a-SiO<sub>2</sub> slab with 4.1 surface OH per nm², bis(ethylcyclopentadienyl)ruthenium adsorbed on a full inhibitor layer of trimethoxy(propyl)silane (bound by Si(nPr)(OMe)3 + H* → SiC5H13O2* + CH4O; 2.8 per nm²), less one molecule per cell,, 1.45 nm² slab cell, gas phase at 10 Pa; transition-state theory on rev-vdW-DF2//r2SCAN+rVV10 (remark: not checked against measurements; one patch of a glass that a learned potential made; the slab has a lower form; with estimated vibrations); log10 θ<sub>mol</sub>,eq (fractional, non-reactive) at 250 °C -8.0
β-Si<sub>3</sub>N<sub>4</sub>(0001) with 6.0 × 10¹⁴ cm⁻² OH and 6.0 × 10¹⁴ cm⁻² NH, HfCl4 adsorbed on a full inhibitor layer of (dimethylamino)trimethylsilane (bound by SiMe3(NMe2) + H* → SiC3H9* + C2H7N; 2.0 per nm²), less one molecule per cell,, 1.50 nm² slab cell, gas phase at 10 Pa; transition-state theory on HSE06-D3(BJ)//r2SCAN+rVV10 (remark: not checked against measurements; the slab has a lower form; with estimated vibrations); log10 θ<sub>mol</sub>,eq (fractional, non-reactive) at 250 °C 0.0
Ru (0001), bare, dicarbonyl(cyclopentadienyl)cobalt adsorbed on a full inhibitor layer of acetylacetone (enol) (bound by Hacac → C5H7O2* + ½ H2; 2.5 per nm²), 1.57 nm² slab cell, gas phase at 10 Pa; transition-state theory on optB88-vdW//r2SCAN+rVV10 (remark: not checked against measurements; it binds more strongly between the inhibitors; rates may be too high at low temperature; with estimated vibrations); log10 θ<sub>mol</sub>,eq (fractional, non-reactive) at 250 °C -6.0
W (110), bare, HfCl4 adsorbed on a full inhibitor layer of pyridine (bound by pyridine → C5H4N* + ½ H2; 4.7 per nm²), less one molecule per cell,, 1.48 nm² slab cell, gas phase at 10 Pa; transition-state theory on rev-vdW-DF2//r2SCAN+rVV10 (remark: not checked against measurements; the inhibitors move aside, over an unknown barrier; with estimated vibrations); log10 θ<sub>mol</sub>,eq (fractional, non-reactive) at 250 °C 0.0
bare Mo(110), trimethylgallium adsorbed on a full inhibitor layer of butanethiol (bound by BuSH → C4H9S* + ½ H2; 5.9 per nm²), less one molecule per cell,, 1.54 nm² cell, gas at 10 Pa; transition-state theory on r2SCAN+rVV10 (remark: not checked against measurements; with estimated vibrations); log10 θ<sub>mol</sub>,eq (fractional, non-reactive) at 250 °C -9.3
amorphous Al2O3 with 7.2 OH per nm², MoCl5 adsorbed on a full inhibitor layer of butyltrihydroxysilane (bound by Si(nBu)(OH)3 + OH* → SiC4H11O3* + H2O; 3.6 per nm²), less one molecule per cell,, 1.11 nm² cell, gas at 10 Pa; transition-state theory on rev-vdW-DF2//r2SCAN+rVV10 (remark: not checked against measurements; one patch of a glass that a learned potential made; the reference layer relaxed to a lower form; the slab has a lower form; with estimated vibrations); log10 θ<sub>mol</sub>,eq (fractional, non-reactive) at 400 °C -5.0
a-HfO<sub>2</sub> slab with 6.7 surface OH per nm², tetrakis(tert-butoxo)hafnium adsorbed on a full inhibitor layer of (dimethylamino)trimethylsilane (bound by SiMe3(NMe2) + H* → SiC3H9* + C2H7N; 2.5 per nm²), 1.19 nm² slab cell, gas phase at 10 Pa; transition-state theory on r2SCAN+rVV10 (remark: not checked against measurements; crowded by its periodic images; one patch of a glass that a learned potential made; with estimated vibrations); log10 θ<sub>mol</sub>,eq (fractional, non-reactive) at 250 °C -8.5